First-principles data

We ran PBEsol on HSE06 geometries on the In_Hf-Nb_Hf complex in baddeleyite-type HfO2 (charge -1, spin 1/2, about C1 symmetry, nucleus: Nb with 7 O at 1.94 to 2.27 Å, part of the defect and with the most spin) (remark: not checked against measurements) and found that its quadrupole coupling eQVzz/h of ⁹³Nb is 105 MHz.

We ran rev-vdW-DF2 on the band of the wag of CH2 bonded to C and Si (mixed with the rock of CH3 bonded to C; one mode per cell) at the reacting site after the step O-H* + Si(nPr)Cl3 → O-Si(nPr)Cl2* + HCl on α-cristobalite SiO2(101) with 4.9 single silanols per nm² (1.6 nm² cell) (remark: such values missed their lab check in r2SCAN+rVV10; the product may have lower forms) and found that its harmonic wavenumber is 1188 cm-1.